Ni₅Ga₃/silicon(111) was studied in r2SCAN with HSE06 band edges (remark: this method failed its lab check), where its Schottky barrier to the conduction band equals 0.53 eV and its Schottky barrier to the valence band equals 0.58 eV.
silver gallium telluride (101) [I-42d] covered by lanthanum(0001) [P6₃/mmc] was studied in r2SCAN+rVV10, where its closest atomic contact across the interface equals 3.03 angstrom and its interface dipole Δ equals -0.94 eV.